Computed values

DFT-r2SCAN run on AgNiPtO4 (Imma), neutral silver vacancy (V_Ag), periodic cell with 28 atoms finished: mean outward shift of the defect site's first shell of neighbours = -0.007 Å, largest shift of a host atom = 0.045 Å
DFT-HSE06 run on Y2OBr2, sheet finished: ionization potential = 4.42 eV
DFT-r2SCAN run on TiV2N(100) surface (P4/nmm), film 6.0 angstroms in thickness finished: surface energy = 2.92 J/m2
DFT-PBEsol run on Si6C (R3m) finished: density of states within about 0.4 eV of the Fermi level = 0.117 states/eV per atom
DFT-r2SCAN run on Ti3VC2P2(11-20) surface (P3m1), film 4.7 angstroms in thickness finished: density of states within about 0.2 eV of the Fermi level = 0.478 states/eV per atom
DFT-r2SCAN run on Au3InAl (P21/m) finished: volume = 19.0 Å³/atom
DFT-r2SCAN run on Co2B (I4/mcm), (100) surface, 9.8 Å film finished: computed band gap = 0.00 eV [observed: bulk Co2B (I4/mcm): band gap = 0 eV (a metal, no gap)]
DFT-PBEsol run on Zr5Ga3 (I4/mcm) finished: formation energy = -0.56 eV/atom
r²SCAN+SOC run on Pd14CuBi (Amm2), neutral palladium vacancy (V_Pd) (site 5 of 7), vs. pure elements, 32 atoms/cell (remark: doubtful: it includes the strain energy of another functional's geometry) finished: formation energy = 1.33 eV
DFT-r2SCAN run on ordered WSe0.75Te1.25 (P3m1), iodine atom occupying a tellurium lattice site (I_Te) (site 3 of 5), substituted fraction x = 1/15 (remark: doubtful: it includes the strain energy of another functional's geometry) finished: substitution energy = 1.44 eV
HISS+SOC run on RhTeBr (C2/m), 2D slab, 3-layer-thick film finished: electron affinity = 4.21 eV
DFT-r2SCAN run on Al3GaSb4O16 (C2) finished: mean distance from Ga to its 6 nearest neighbours = 1.992 Å, mean distance from Al to its 6 nearest neighbours = 1.934 Å